formula	space group	method	result
Sr2LaBiAlO4	P4/nmm, #129	r²SCAN	width of the clear window above the lowest plasmon 1.05 eV; width of the hyperbolic range of photon energy 1.68 eV; chroma C* 35; lightness L* 43; redness a* 35; yellowness b* 0.0
YSb3Se6	P2_1/c, #14	TASK	calculated excess of the least direct gap over the band gap in TASK 0.07 eV
AgCd2GaTe4	I-42m, #121	r2SCAN+rVV10	energy of formation -0.4 eV per atom
BaLu2O4	Pnma	DD-RSH-CAM with spin-orbit coupling	calculated excess of the least direct gap over the band gap by DD-RSH-CAM 0.00 eV